Simulation summary

CsPbF3 (space group Amm2)
functional: HSE06@PBE
calculated smallest direct gap: 4.194 eV

CoNi3Si8 (space group Pmmm, no. 47), (001)-plane biaxial strain: +1.5%, cell clamped out of plane
functional: r²SCAN
energy relative to the unstrained cell: 7.088 meV/atom
mean in-plane stress, positive in tension: 5.870 GPa

Ni6InAs (space group P4/mmm, no. 123), +1.2% equibiaxial strain in (100)
functional: MACE-MPA-0 (machine-learned potential)
energy relative to the unstrained cell: 2.175 meV/atom
mean in-plane stress, positive in tension: 2.267 GPa

LaAu2Si2 (space group I4/mmm, no. 139)
functional: MS2
density of states within about 0.2 eV of the Fermi level: 0.266 states/eV per atom